Simulation summary

Ag1 Al1 S1 Se1 (#160) (at a (0001) biaxial strain of +3%, indices referred to the ordered structure's axes) was studied in DFT-PBE, where its cell length a equals 4.208 Å and its unit-cell edge length c equals 19.58 Å.
Within DFT-PBEsol, Ni1 Ru1 Si2 (#123) is found to have a cell length a of 2.908 Å, a unit-cell edge length c of 5.511 Å, a volumetric mass density of 7.693 g/cc, a mean nearest-neighbour (NN) spacing of 2.453 Å and a minimum distance between any two atoms of 2.430 Å.
Within DFT-PBE, a Ga_Si center (next to 4 C) in C2 Ge1 Si3 (#119) (1 out of 15) is found to have a cell length a of 3.286 Å, a unit-cell edge length c of 15.03 Å, an average of the 4 shortest interatomic distances from the doping site of 2.090 Å and a volumetric strain based on volume per atom of 1.182 %.
Within DFT (LDA), As substituting for Si (10-fold site) in CoNiSi4 (R-3m) (6.25% As) is found to have a cell length a of 3.769 Å, a unit-cell edge length c of 18.49 Å, an average of the 10 shortest interatomic distances from the doping site of 2.547 Å and a volumetric strain based on volume per atom of 1.487 %.
Within DFT-PBEsol, a N_O center (site 2 of 2) in Co2 O5 Sr2 (#123) (with 5% nitrogen) is found to have a cell length a of 5.437 Å, a unit-cell edge length c of 3.648 Å, an average of the 2 shortest interatomic distances from the doping site of 1.774 Å and a volumetric strain based on volume per atom of 0.354 %.
FeCoNi (Imm2) was studied in DFT (LDA), where its cell length a equals 2.400 Å, its b-axis lattice constant equals 3.487 Å, its unit-cell edge length c equals 7.335 Å, its volumetric mass density equals 9.385 g/cc, its mean nearest-neighbour (NN) spacing equals 2.400 Å and its minimum distance between any two atoms equals 2.400 Å.
Within DFT-r2SCAN, C substituting for N (next to 4 Sc and 2 Y) in Sc4YN5 (C2/m) (4% C) is found to have a cell length a of 10.77 Å, a b-axis lattice constant of 3.244 Å, a unit-cell edge length c of 7.973 Å, an average of the 6 shortest interatomic distances from the doping site of 2.328 Å and a volumetric strain based on volume per atom of 0.486 %.
Within DFT-r2SCAN, Sc2In2AlN5 (C2/m) is found to have a cell length a of 10.59 Å, a b-axis lattice constant of 3.184 Å, a unit-cell edge length c of 7.773 Å, a volumetric mass density of 6.087 g/cc, a mean nearest-neighbour (NN) spacing of 2.181 Å and an interaxial angle β in the conventional cell of 119.9 deg.